Calculated properties

o-HfO2 (Pca2_1), complex formed by an O-site vacancy and Mg incorporated on the Hf sublattice, charge -1, spin 1/2, on the O site with 3 Hf at a mean 2.10 Å, about C1 symmetry, nucleus: Hf with 6 O at 2.01 to 2.23 Å, 3.56 Å from the atom with the most spin
functional: HSE06
remark: the electron may be partly the host's own
net spin within the atom's Voronoi cell: 0.204 electrons
site-projected net spin of s character (PAW sphere): 0.003 electrons
atomic p spin population ρp (PAW sphere): 0.006 electrons
d-projected spin magnetization within the atom's PAW sphere: 0.078 electrons

ordered Hf0.5Zr0.5O2 (Pc), complex formed by F incorporated on the O sublattice and Al incorporated on the Zr sublattice, polar orthorhombic phase, Hf and Zr in alternate (001) planes, charge -1, spin 1/2, on the O site with 1 Hf and 2 Zr at a mean 2.11 Å, about C1 symmetry, nucleus: F with 1 Al at 1.93 Å, 1 Hf at 2.42 Å and 1 Zr at 2.47 Å, part of the defect, 2.47 Å from the atom with the most spin
functional: HSE06
net spin within the atom's Voronoi cell: 0.052 electrons
site-projected net spin of s character (PAW sphere): 0.001 electrons
atomic p spin population ρp (PAW sphere): 0.008 electrons

4H-SiC, complex formed by Ge incorporated on the Si sublattice and B incorporated on the C sublattice, 4H polytype, charge 0, spin 1/2, on the hexagonal site of Si and the quasi-cubic site of C, about C1 symmetry, nucleus: Si with 4 C at 1.88 to 1.89 Å, 4.81 Å from the atom with the most spin
functional: DD-PBE0 on HSE06 geometries
net spin within the atom's Voronoi cell: 0.011 electrons